Simulation summary

Calculations on the (100) surface of HfVGa (space group P4/nmm) (3.7 Å film) with HISS (remark: doubtful: it includes the strain energy of another functional's geometry) yield a surface energy of 2.3 J/m2. With PBEsol+SOC, we obtain for the (111) surface of Cs2UBr6 (space group Fm-3m) (19.1 Å film) (remark: doubtful: differences from other cells or methods may come from unequal k-meshes, smearings or other settings) a largest spin moment on one atom of 1.644 μB and a largest orbital moment on one atom, in size of 3.128 μB. Calculations on a neutral La-site vacancy (VLa) (14-fold site) in La6CoZn2 intermetallic (space group P-62m, #189) (27-atom supercell, referenced to the pure elements) with HSE06 (remark: doubtful: it includes the strain energy of another functional's geometry) yield a formation energy of 1.2 eV. Calculations on Sr3Au6Zn3AlGa2 (space group F222, #22) with r2SCAN yield a density of 9.289 g/cm³, a mean distance to the nearest neighbour of 2.748 Å, a lattice constant a of 6.186 Å, a lattice constant b of 11.33 Å, a lattice constant c of 18.44 Å and a mean distance from Ga to its 4 nearest neighbours of 2.620 Å. With GAM, we obtain for a (110) slab of strontium scandium copper telluride SrScCuTe3 (space group Cmcm, #63) (4.0 Å slab) (remark: doubtful: it includes the strain energy of another functional's geometry) a surface energy of 0.4 J/m2. Calculations on TiNbRu2 intermetallic (space group P4/mmm, #123) with HSE06 yield a calculated band gap of 0.0 eV. Calculations on a (010) slab of Rb2HOBr (space group P21/m, #11) (8.8 Å slab) with r2SCAN yield a calculated smallest direct gap of 3.910 eV. Calculations on a (111) slab of V (vanadium) (space group Fd-3m, #227) (9.9 Å slab) with EAM (force field) yield a surface energy of 2.5 J/m2. As measured, V (bcc, Im-3m) has a mean surface energy of 2.5 J/m². With r2SCAN, we obtain for CrMnSb2O8 (space group Cmmm) (remark: not the ground state) a formation energy of -1.9 eV/atom. With r2SCAN, we obtain for Nb-site Hf (HfNb) in beta-diniobium carbide (on 1 of 18 sublattice sites) a lattice constant a of 5.441 Å, a lattice constant c of 4.965 Å, a mean distance from the doped site to its 3 nearest neighbours of 2.247 Å and a change in volume per atom of 0.759 %. With vdW-DF2, we obtain for trirutile Ta2VO6 (remark: not the ground state) a largest spin moment on one atom of 2.393 μB. Calculations on the scandium palladium phosphide ScPdP (space group Pnma, #62) with PBEsol yield a bulk modulus of 155 GPa. Calculations on NbPt3 intermetallic (space group I4/mmm, #139) with r2SCAN yield a density of states within about 0.4 eV of the Fermi level of 0.510 states/eV per atom. Calculations on In3Al2PSb4 (space group R3m, #160) with r²SCAN0 yield a calculated widest gap near the Fermi level of 1.121 eV and a calculated gap between filled and empty levels of 1.121 eV. With PBEsol, we obtain for the cesium barium mercury sulfide Cs2BaHg2S4 (space group C2/m, #12) (remark: doubtful) a hole mass (harmonic mean over directions) of 0.753 m_e. Calculations on a (001) slab of potassium thallium vanadium selenide K2TlVSe4 (space group I-42m, #121) (19.1 Å slab) with BEEF-vdW (remark: doubtful: it includes the strain energy of another functional's geometry) yield a surface energy of 0.2 J/m2. Calculations on a (110) film of WCr3 (about 8 Å thick, with Mo for the outermost Cr) with r2SCAN yield a calculated band gap of 0.0 eV. Calculations on the radium cadmium phosphide RaCd2P2 (space group P-3m1, #164) with PET-MAD-S 1.6 (machine-learned potential) yield an elastic constant C44 of 17.29 GPa, a Poisson's ratio (Hill average) of 0.289, a longitudinal speed of sound in a polycrystal of 3.617 km/s, a transverse speed of sound in a polycrystal of 1.971 km/s and an elastic Debye temperature of 217.7 K. Calculations on TlInAl2Po4 (space group I422, #97) with HSE06 (remark: doubtful: the gap is so narrow that the bands may be inverted) yield a hole mass (harmonic mean over directions) of 0.343 m_e. With r2SCAN, we obtain for a neutral Ne interstitial in Mg3Pt3In2 (space group P63/mcm) (32-atom cell) a density of states within about 0.4 eV of the Fermi level of 0.320 states/eV per atom. With HSE12, we obtain for ScPt6Al intermetallic (space group P4/mmm, #123) a density of states within about 0.4 eV of the Fermi level of 0.430 states/eV per atom. Calculations on MnRh2Al3 (space group P4/mmm) with PBEsol+DMFT yield a largest lasting moment of a d shell in the paramagnet of 1.911 μB and a largest instantaneous moment of a d shell of 2.541 μB. Calculations on Sr3Pd2Al9 (space group Immm) with PET-OMAD-S (machine-learned potential) yield a shear modulus (Hill average) of 41.43 GPa, a Young's modulus (Hill average) of 100.2 GPa and a Poisson's ratio (Hill average) of 0.210. Calculations on a (10-10) film of Mg3Ir2PdIn3 intermetallic (~13 Å thick, indexed on the ordered crystal's axes, outermost In replaced by Hg) with SOGGA yield a work function of 4.2 eV.